{"formula": "Ba2H3I", "sg": "P-3m1", "case": "(11-20) surface, 4.4 Å film", "xc": "DFT (PBEsol)", "surface energy per unit area [J/m^2]": 0.39}
{"formula": "tetragonal YNi₄Sn₆ (0 0 1)", "sg": "I4̄2m", "case": "thickness t = 4.6 Å", "xc": "DFT (r2SCAN)", "computed bandgap energy [eV]": 0.00}
{"formula": "MnPd9Au2", "sg": "P4/mmm", "case": "Zn substituting for Au, 1 in 4", "xc": "hybrid DFT (HSE06)", "average DOS within approximately ±0.4 eV of the Fermi level [states/eV per atom]": 0.462, "spin polarization near EF [%]": -31.86, "largest atomic spin magnetic moment [μ_B]": 4.468}
{"formula": "Sc2CuGe2", "sg": "C2/m", "case": "Mn substituting for Sc (15-fold site), 1 in 12", "xc": "DFT (r2SCAN)", "unit-cell edge length a [Å]": 10.01, "unit cell dimension b [Å]": 4.057, "unit-cell parameter c [Å]": 9.629, "⟨dNN⟩ (dopant site, 15-fold coordination) [Å]": 3.167, "relative change in volume per atom [%]": -0.884}
{"formula": "HfZr2Zn3", "sg": "P4/mmm", "case": "neutral Zr-on-Hf antisite, 24-atom cell", "xc": "r2SCAN-L", "average DOS within approximately ±0.4 eV of the Fermi level [states/eV per atom]": 0.472}
{"formula": "monoclinic GaAl₂PSb₂ (0 1 0)", "sg": "Cm", "case": "thickness t = 6.3 Å", "xc": "r2SCAN+D3(BJ)-ATM", "surface energy per unit area [J/m^2]": 0.83}
{"formula": "monoclinic Y₃Ag₃Al₈", "sg": "C2/m", "case": "Ge at the Al position (Ge_{Al}) (5-fold site), 1 out of 16", "xc": "DFT (r2SCAN)", "average DOS within approximately ±0.4 eV of the Fermi level [states/eV per atom]": 0.361}
{"formula": "tetragonal Ag₄SnSe₅ (0 0 1)", "sg": "I4/m", "case": "thickness t = 5.5 Å", "xc": "HISS", "remark": "doubtful: it includes the strain energy of another functional's geometry", "surface energy per unit area [J/m^2]": 0.22}
{"formula": "rhombohedral HfNbTi₃C₅", "sg": "R3m", "case": "Zr at the Ti position (Zr_{Ti}) (site 3 of 3), 1 out of 12", "xc": "PET-OMat-S (machine-learned potential)", "substitution energy [eV]": 0.20}
{"formula": "tetragonal RbMnP (1 0 1)", "sg": "P4/nmm", "case": "thickness t = 14.5 Å", "xc": "DFT (PBEsol)", "remark": "doubtful", "spin polarization near EF [%]": -31.26}
{"formula": "rhombohedral Mg₄NiAu₂", "sg": "R3̄m", "case": "neutral antisite Au on the Ni sublattice (Au_{Ni}), relative to the pure elements, supercell of 28 atoms", "xc": "DFT-LDA", "remark": "doubtful: it includes the strain energy of another functional's geometry", "formation enthalpy [eV]": -1.07}
{"formula": "orthorhombic ordered Zr₀.₇₅Ti₀.₂₅Se", "sg": "Fdd2", "xc": "DFT (PBEsol)", "volume per atom [Å³ per atom]": 18.6}